Calculated properties

CO/Mo(110), clean surface, adsorbed as the whole molecule, 0.89 per square nanometre
functional: r2SCAN+rVV10
remark: this method missed its lab check
E_ads (negative for stable adsorption): -2.19 eV

Hf(NEt2)4 adsorbed on W(110), with half a layer of O in threefold hollows (2×1), adsorbed as the whole molecule, 0.59 per square nanometre
functional: r2SCAN+rVV10
remark: not checked against measurements
E_ads (negative for stable adsorption): -1.87 eV

AlClI2 adsorbed on Al-terminated θ-CuAl2(001)
functional: r2SCAN+rVV10//rev-vdW-DF2
remark: the same calculation in rev-vdW-DF2 missed its lab check
adsorption energy (negative values indicate binding): -2.07 eV
ΔE_form (ref. Al(s), HCl(g), HI(g), H2(g)): -4.99 eV

SiH3 on clean Ge(100)-p(2×2) with buckled dimers, adsorbed as the whole molecule, 0.78 per square nanometre
functional: ωB97M-V//r2SCAN+rVV10
remark: the same calculation in r2SCAN+rVV10 missed its lab check
E_ads (negative for stable adsorption): -2.52 eV

adsorbed W(CO)6 on β-Si3N4(0001) with surface densities of 6.0 nm⁻² OH and 6.0 nm⁻² NH, adsorbed as the whole molecule, 0.67 per square nanometre
functional: RPBE-D3//r2SCAN+rVV10
remark: not checked against measurements; the surface is metastable, as it has a lower form
E_ads (negative for stable adsorption): -0.56 eV

CH3F adsorbed on Ru(0001), with a full layer of H in fcc hollows, coverage 0.99 per nm², intact
functional: r2SCAN+rVV10
remark: not checked against measurements
E_ads (negative for stable adsorption): -0.22 eV

tmeda adsorbed on Co(0001), tmeda: tetramethylethylenediamine
functional: rev-vdW-DF2
remark: this method missed its lab check
adsorption energy (negative values indicate binding): -1.45 eV
ΔEf (vs. CH4(g), NH3(g), H2(g)): 4.30 eV

HfCp2Me2 adsorbed on 4H-SiC(0001), with one OH on each top Si atom, coverage 1.02 per nm², intact
functional: RPBE-D3//r2SCAN+rVV10
remark: not checked against measurements; an idealized termination
E_ads (negative for stable adsorption): -0.61 eV

adsorbed W(CO)6 on a fluorinated wz-ZnO (10-10) surface carrying 11.9 F atoms per nm², adsorbed as the whole molecule, 0.75 per square nanometre
functional: ωB97M-V//r2SCAN+rVV10
remark: not checked against measurements; the surface is metastable, as it has a lower form
E_ads (negative for stable adsorption): -0.75 eV

ZrCl4 adsorbed on amorphous Al2O3 with 7.2 F per nm², adsorbed as the whole molecule, 0.90 per square nanometre
functional: rev-vdW-DF2//r2SCAN+rVV10
remark: not checked against measurements; one small patch, and a learned potential made the glass; the surface is metastable, as it has a lower form; a bond of the surface opens
E_ads (negative for stable adsorption): -1.25 eV

TiCl3 adsorbed on Si-terminated C54-TiSi2(111) precovered with 13.2 Si per nm², 1.36 nm² cell
functional: RPBE//rev-vdW-DF2
remark: the same calculation in rev-vdW-DF2 missed its lab check on clean surfaces; the search may have missed a lower arrangement of the layer
adsorption energy (negative values indicate binding): -1.14 eV
coverage-induced change in adsorption energy from the clean surface (positive if weaker): -0.25 eV

WCl5 adsorbate on a free graphene layer, adsorbed as the whole molecule, 0.77 per square nanometre
functional: RPBE-D3//r2SCAN+rVV10
remark: not checked against measurements
E_ads (negative for stable adsorption): -0.53 eV

ZnMe2 adsorbed on amorphous SiO2 with 4.1 OH per nm², adsorbed as the whole molecule, 0.69 per square nanometre
functional: HSE06-D3//r2SCAN+rVV10
remark: the same calculation in r2SCAN+rVV10 missed its lab check; one small patch, and a learned potential made the glass; the surface is metastable, as it has a lower form
E_ads (negative for stable adsorption): -0.72 eV

C2H4 on Si(110) terminated by one H atom per surface Si atom, adsorbed as the whole molecule, 0.80 per square nanometre
functional: RPBE-D3//r2SCAN+rVV10
remark: not checked against measurements; at best metastable, as a reacted form is lower in r2SCAN+rVV10
E_ads (negative for stable adsorption): -0.17 eV

MeOH adsorbed on aminated monoclinic HfO2(001), with 3.8 bridging NH2 and 3.8 bridging OH per nm², adsorbed as the whole molecule, 0.95 per square nanometre
functional: ωB97M-V//r2SCAN+rVV10
remark: not checked against measurements; the surface is metastable, as it has a lower form
E_ads (negative for stable adsorption): -1.05 eV

BCl3 adsorbate on a distorted, bare cubic TaN(100) slab, adsorbed as the whole molecule, 0.65 per square nanometre
functional: RPA@PBEsol//r2SCAN+rVV10
remark: not checked against measurements; the program warned about an electronic state; distant slab atoms move, so it may depend on the cell's size; the thin slab distorts; the surface is metastable, as it has a lower form; a bond of the surface opens
E_ads (negative for stable adsorption): -2.56 eV

SiCl3CH3 on Si-terminated tetragonal WSi2(112)
functional: r2SCAN+rVV10//rev-vdW-DF2
remark: the same calculation in rev-vdW-DF2 missed its lab check
adsorption energy (negative values indicate binding): -0.46 eV
E_form using CH4, SiH4, HCl and H2 gases as references: -2.95 eV

N2O adsorbed on bare monoclinic ZrO2(-111), coverage 0.75 per nm², intact
functional: HSE06-D3//r2SCAN+rVV10
E_ads (negative for stable adsorption): -0.51 eV

SF6 adsorption on chlorinated rutile-phase TiO2(110) (2.6 Cl_t and 2.6 Cl_br per nm²), adsorbed as the whole molecule, 0.87 per square nanometre
functional: ωB97M-V//r2SCAN+rVV10
remark: not checked against measurements; depends on the slab's thickness
E_ads (negative for stable adsorption): -0.52 eV

adsorbed NO on the Ru/Si-terminated (110) surface of CsCl-type RuSi
functional: rev-vdW-DF2
remark: this method missed its lab check
adsorption energy (negative values indicate binding): -2.03 eV
ΔEf (vs. NH3(g), H2O(g), H2(g)): 2.18 eV

SiH3N(CH3)2(ads) on TiSi(210) (Si-term., b < c < a)
functional: r2SCAN+rVV10//rev-vdW-DF2
remark: the same calculation in rev-vdW-DF2 missed its lab check
adsorption energy (negative values indicate binding): -1.72 eV
E_form using CH4, NH3, SiH4 and H2 gases as references: 0.14 eV

MeOH adsorbed on fluorinated β-Ga2O3(010), with 2.9 terminal F and 8.7 bridging F per nm², adsorbed as the whole molecule, 0.73 per square nanometre
functional: rev-vdW-DF2//r2SCAN+rVV10
remark: not checked against measurements; the surface is metastable, as it has a lower form
E_ads (negative for stable adsorption): -1.61 eV

MoO2Cl2 on a GaN(0001) slab with OH on three out of four top Ga atoms and H2O on the others, adsorbed as the whole molecule, 0.95 per square nanometre
functional: HSE06-D3//r2SCAN+rVV10
remark: not checked against measurements; the slab has an unscreened polarization field; the surface is metastable, as it has a lower form; a bond of the surface opens
E_ads (negative for stable adsorption): -1.37 eV

SiMe3Cl adsorbed on bare bixbyite Y2O3(111), coverage 0.52 per nm², intact
functional: HSE06-D3//r2SCAN+rVV10
remark: not checked against measurements; at best metastable, as a reacted form is lower in r2SCAN+rVV10
E_ads (negative for stable adsorption): -1.22 eV

SiPh(OMe)3 adsorbed on TiN(111), with a full layer of O in the places of the next N, and H on one O in three, adsorbed as the whole molecule, 0.62 per square nanometre
functional: rev-vdW-DF2
remark: not checked against measurements; an idealized termination
E_ads (negative for stable adsorption): -1.25 eV

hexafluoroacetylacetone (enol) adsorbed on Si0.5Ge0.5(100)-(2×1), with one Cl on each dimer atom, adsorbed as the whole molecule, 0.82 per square nanometre
functional: RPBE-D3//r2SCAN+rVV10
remark: not checked against measurements; one random arrangement of the alloy
E_ads (negative for stable adsorption): -0.29 eV

AlH3(N(CH3)3) adsorbed on Al/Ni-terminated NiAl(110) precovered with 6.4 Cl per nm², in-plane cell area 0.94 nm²
functional: rev-vdW-DF2
remark: this method missed its lab check on clean surfaces; the layer rearranges into a higher form than its reference, and a lower one may exist; the search may have missed a lower arrangement of the layer
adsorption energy (negative values indicate binding): -2.66 eV
coverage-induced change in adsorption energy from the clean surface (positive if weaker): -0.72 eV